Computed values

ωB97X-D3(BJ) predicts that gaseous In(OAc)2 (name: bis(acetato)indium) has a minimum center–ligand bond length r(In–O) of 2.201 Å, a longest centre–ligand distance r_max(In–O) of 2.266 Å, a minimum O-In-O angle of 59 degrees and a largest O–In–O bond angle of 138 degrees.